an adlayer of (CH3)3CN on Si-terminated hexagonal MoSi2(10-11) (1.78 nm² cell) was studied in rev-vdW-DF2 (remark: not checked against measurements; the surface itself rearranges; at best metastable in rev-vdW-DF2; may be far too high, as forms that rebuild the surface were set aside), where its integral formation energy per adsorbate at 5.1 nm⁻² coverage, vs. CH$_{4}$(g), NH$_{3}$(g) and H$_{2}$(g) equals 3.29 eV.
an adlayer of SiH on Ni(111) (0.85 nm² cell) was studied in optB88-vdW//rev-vdW-DF2 (remark: not checked against measurements; lies above a mixture of thinner and denser layers in rev-vdW-DF2), where its E$_{f}$ per adsorbate at 10.6 nm⁻² (average, referenced to SiH$_{4}$(g) and H$_{2}$(g)) equals -0.98 eV.
Within RPBE//rev-vdW-DF2, Si-terminated IrSi(011) bearing a CH$_{3}$C adlayer (axes b < a < c) (1.57 nm² of surface per periodic cell) (remark: not checked against measurements; the surface itself rearranges; at best metastable in rev-vdW-DF2) is found to have an E$_{f}$ per adsorbate at 10.2 nm⁻² (average, referenced to CH$_{4}$(g) and H$_{2}$(g)) of 3.72 eV.
Within optB88-vdW//rev-vdW-DF2, θ-CuAl$_{2}$(001) slab with Al termination and a CH$_{3}$C adsorbate layer (1.46 nm² of surface per periodic cell) (remark: not checked against measurements) is found to have an E$_{f}$ per adsorbate at 0.7 nm⁻² (average, referenced to CH$_{4}$(g) and H$_{2}$(g)) of 1.39 eV and an E$_{f}$ per adsorbate at 2.7 nm⁻² (average, referenced to CH$_{4}$(g) and H$_{2}$(g)) of 1.30 eV.
an adlayer of RuCp on Ru(10-11) (1.59 nm² of surface per periodic cell) was studied in RPBE//rev-vdW-DF2 (remark: not checked against measurements), where its E$_{form}$ per adsorbate (mean, 0.6 nm⁻², reference states Ru(s), CH$_{4}$(g), H$_{2}$(g)) equals 5.52 eV, its E$_{form}$ per adsorbate (mean, 1.3 nm⁻², reference states Ru(s), CH$_{4}$(g), H$_{2}$(g)) equals 5.59 eV, its E$_{form}$ per adsorbate (mean, 1.9 nm⁻², reference states Ru(s), CH$_{4}$(g), H$_{2}$(g)) equals 5.65 eV, its E$_{form}$ per adsorbate (mean, 2.5 nm⁻², reference states Ru(s), CH$_{4}$(g), H$_{2}$(g)) equals 5.79 eV, its E$_{form}$ per adsorbate (mean, 3.2 nm⁻², reference states Ru(s), CH$_{4}$(g), H$_{2}$(g)) equals 6.08 eV and its E$_{form}$ per adsorbate (mean, 3.8 nm⁻², reference states Ru(s), CH$_{4}$(g), H$_{2}$(g)) equals 6.28 eV.
an adsorbate layer of NH$_{2}$ on Si-terminated C54-type TiSi$_{2}$(111) (1.36 nm² of surface per periodic cell) was studied in optB88-vdW//rev-vdW-DF2 (remark: not checked against measurements), where its E$_{f}$ per adsorbate at 0.7 nm⁻² (average, referenced to NH$_{3}$(g) and H$_{2}$(g)) equals -0.77 eV.
Al(CH$_{3}$) adlayer on the Mo(321) surface (1.11 nm² of surface per periodic cell) was studied in optB88-vdW//rev-vdW-DF2 (remark: not checked against measurements; a forced packing, past saturation), where its E$_{form}$ per adsorbate (mean, 13.5 nm⁻², reference states Al(s), CH$_{4}$(g), H$_{2}$(g)) equals -0.11 eV.
Within r2SCAN+rVV10//rev-vdW-DF2, an adlayer of atomic Si on Ru/Si-terminated CsCl-type RuSi(110) (0.97 nm² cell) (remark: not checked against measurements; lies above a mixture of thinner and denser layers in rev-vdW-DF2) is found to have an E$_{f}$ per adsorbate at 4.1 nm⁻² (average, referenced to SiH$_{4}$(g) and H$_{2}$(g)) of -0.26 eV, an E$_{f}$ per adsorbate at 6.2 nm⁻² (average, referenced to SiH$_{4}$(g) and H$_{2}$(g)) of -0.24 eV and an E$_{f}$ per adsorbate at 8.2 nm⁻² (average, referenced to SiH$_{4}$(g) and H$_{2}$(g)) of -0.27 eV.
Within rev-vdW-DF2, Mo$_{3}$Si(110)-Si surface carrying an atomic H adlayer (1.35 nm² of surface per periodic cell) (remark: not checked against measurements; the surface itself rearranges; at best metastable in rev-vdW-DF2) is found to have a mean formation energy per adsorbate at 23.6 per nm², against H$_{2}$(g) of -0.05 eV.
an adlayer of ScCp on Sc/Si-terminated ScSi(010) (axes c < a < b) (1.16 nm² cell) was studied in r2SCAN+rVV10//rev-vdW-DF2 (remark: not checked against measurements; lies above a mixture of thinner and denser layers in rev-vdW-DF2; may be too high, as it was run without spin), where its E$_{form}$ per adsorbate (mean, 1.7 nm⁻², reference states Sc(s), CH$_{4}$(g), H$_{2}$(g)) equals 4.69 eV.
an atomic N adlayer on Si-terminated HfSi(210) (b < c < a) (1.07 nm² of surface per periodic cell) was studied in r2SCAN+rVV10//rev-vdW-DF2 (remark: not checked against measurements; the surface itself rearranges; at best metastable in rev-vdW-DF2; lies above a mixture of thinner and denser layers in rev-vdW-DF2), where its mean formation energy per adsorbate at 12.2 per nm², against N$_{2}$(g) equals -1.18 eV and its mean formation energy per adsorbate at 13.1 per nm², against N$_{2}$(g) equals -1.21 eV.
layer of F adatoms on the (0001) surface of Ti$_{5}$Si$_{3}$ with mixed Si-Ti termination (1.44 nm² of surface per periodic cell) was studied in RPBE//rev-vdW-DF2 (remark: not checked against measurements; the surface itself rearranges; lies above a mixture of thinner and denser layers in rev-vdW-DF2; its magnetic state may differ from rev-vdW-DF2's; the program warned about an electronic state), where its mean formation energy per adsorbate at 12.5 per nm², against F$_{2}$(g) equals -3.63 eV.